Simulation summary

Calculations on CuRhNi2 (No. 123) with DFT-r2SCAN yield a shortest Ni–Cu bond length of 2.49 Å and a shortest Ni–Rh bond length of 2.56 Å.
Calculations on GaWNb14 (No. 123) with DFT-r2SCAN yield a shortest Nb–W bond length of 2.81 Å, a Nb–Nb nearest-neighbor distance of 2.82 Å and a shortest Nb–Ga bond length of 2.87 Å.
Calculations on Zr6GaSb2 (P-62m) with DFT-r2SCAN yield a shortest Zr–Ga bond length of 2.71 Å and a shortest Zr–Sb bond length of 2.94 Å.
With r²SCAN+rVV10, we obtain for C7H7N3O2S (No. 2) a shortest H–N bond length of 1.02 Å, a shortest C–H bond length of 1.08 Å, a shortest O–N bond length of 1.23 Å, a shortest C–N bond length of 1.33 Å and a shortest C–S bond length of 1.69 Å.
Calculations on Fe8Ta3Zr (No. 160) with DFT-r2SCAN yield a Fe–Fe nearest-neighbor distance of 2.43 Å, a shortest Ta–Fe bond length of 2.80 Å and a shortest Zr–Fe bond length of 2.87 Å.
Calculations on ZnPdRhHf (No. 216) with DFT-r2SCAN yield a shortest Hf–Rh bond length of 2.72 Å, a shortest Pd–Zn bond length of 2.72 Å and a shortest Rh–Zn bond length of 2.72 Å.
With DFT-r2SCAN, we obtain for Sn2RhZr6 (No. 189) a shortest Zr–Rh bond length of 2.67 Å and a shortest Zr–Sn bond length of 3.02 Å.
Calculations on Zr2Sc2Y (No. 127) with DFT-r2SCAN yield a Zr–Zr nearest-neighbor distance of 3.00 Å, a shortest Sc–Zr bond length of 3.05 Å and a shortest Y–Zr bond length of 3.44 Å.
Calculations on IrRhMgSi (No. 216) with DFT-r2SCAN yield a shortest Mg–Ir bond length of 2.58 Å, a shortest Mg–Rh bond length of 2.58 Å and a shortest Rh–Si bond length of 2.58 Å.
With DFT-r2SCAN, we obtain for Hf3Yb4O12 (No. 2) a shortest Hf–O bond length of 2.04 Å and a shortest Yb–O bond length of 2.17 Å.
With DFT-r2SCAN, we obtain for YbCN3H3 (No. 176) a shortest N–H bond length of 1.02 Å, a shortest C–N bond length of 1.36 Å and a shortest Yb–N bond length of 2.49 Å.
Calculations on Y6Ge2AsS3 (No. 12) with DFT-r2SCAN yield a shortest Y–Ge bond length of 2.82 Å, a shortest Y–As bond length of 2.86 Å and a shortest Y–S bond length of 2.87 Å.
Calculations on Pt6LaCa8 (No. 148) with DFT-r2SCAN yield a shortest La–Pt bond length of 2.95 Å and a shortest Ca–Pt bond length of 2.96 Å.
With r²SCAN+rVV10, we obtain for C7H12O2 (No. 4) a shortest C–H bond length of 1.09 Å and a shortest C–O bond length of 1.22 Å.
Calculations on K3MnSc3Te8 (R-3m) with r²SCAN+rVV10 yield a shortest Mn–Te bond length of 2.84 Å, a shortest Sc–Te bond length of 2.91 Å and a shortest K–Te bond length of 3.44 Å.
Calculations on PdRuSc2 (No. 123) with DFT-r2SCAN yield a shortest Sc–Ru bond length of 2.76 Å and a shortest Sc–Pd bond length of 2.85 Å.